Computed values

crystal	symmetry	method	result
Cu4PtZr	F-43m	PBEsol+SOC	critical temperature for superconductivity with Coulomb parameter μ* = 0.10 0.00 K; critical temperature for superconductivity with Coulomb parameter μ* = 0.16 0.00 K
half-Heusler BiPtDy	-	DFT (r2SCAN)	dν/dP of the highest-wavenumber mode 2.7 cm-1/GPa; Grueneisen coefficient of the highest-lying vibrational mode 2.00; minimum mode Grüneisen parameter for frequencies at or above 50 cm-1 2.0; bulk modulus B 99 GPa